PBEsol gives Nb2IrPdSi2 (Pmc2_1) a B0 of 238 GPa.
r2SCAN+D3(BJ) gives a freestanding sheet of ordered Hf0.6Zr0.4S0.4Se1.6 (Cm) (1L nanosheet) (remark: doubtful) an average electron effective mass of 0.39 mₑ.
PBEsol predicts that Ti3ZnN (Cmcm) has a DOS near EF (about ±0.4 eV) of 0.711 states/eV per atom.
LDA gives the (110) face of Zr3GaN (Cmcm) (12.9 Å slab) a DOS near EF (about ±0.2 eV) of 0.788 states/eV per atom.